{"formula": "low-density amorphous InGaZnO4 (5.53 g/cm³)", "case": "Ga atom (bonded to 4 O; 2.49 Å from the defect) at an O vacancy holding one H (charge +1; as H on metal; the missing O was bonded to 1 In and 2 Ga; nearest metals Ga at 1.7 Å, In at 2.2 Å, Ga at 2.5 Å, Zn at 3.0 Å and Ga at 3.5 Å)", "xc": "HSE06 on r2SCAN geometries", "remark": "such values missed their lab check; a learned potential made the glass", "⁷¹Ga C_Q [MHz]": 19.2}